DFT results

| Compound | Symmetry | Case | Functional | Result |
|---|---|---|---|---|
| ScTaFe3Pt3 | P-4m2 | under -1% of biaxial strain in the (001) plane | PBE | density of states within about 0.4 eV of the Fermi level 0.682 states/eV per atom; spin polarisation near the Fermi level -73.38 %; largest spin moment on one atom 2.279 μB |
| NbO8V2W | Cmm2 | - | PBE | density of states within about 0.4 eV of the Fermi level 0.400 states/eV per atom; spin polarisation near the Fermi level 14.49 %; largest spin moment on one atom 1.487 μB |
| CoCuSi4 | R-3m | - | LDA | density of states within about 0.4 eV of the Fermi level 0.300 states/eV per atom |
| C2GeSi2Sn | P3m1 | Si_Sn^0 center (site 2 of 2), 36-atom cell | r²SCAN+SOC | density of states within about 0.4 eV of the Fermi level 0.101 states/eV per atom |
| rock-salt EuS | Fm-3m | Sb substituting for S, 25% Sb | PBEsol | density of states within about 0.4 eV of the Fermi level 1.019 states/eV per atom; spin polarisation near the Fermi level 96.27 %; net spin moment of the cell 27 μB; largest spin moment on one atom 6.728 μB |
| TaNb3O8 | Cmmm | neutral Nb vacancy (site 1 of 2), 24-atom cell | PBEsol | density of states within about 0.4 eV of the Fermi level 0.210 states/eV per atom |
| Ge5S7Se3 | P3m1 | Te_Se center (site 2 of 3), 1 in 12 | LDA | density of states within about 0.4 eV of the Fermi level 0.186 states/eV per atom |
| 1T-tantalum(IV) sulfide | - | Sc_Ta center, 25% Sc | PBE+D3(BJ) | density of states within about 0.4 eV of the Fermi level 0.314 states/eV per atom |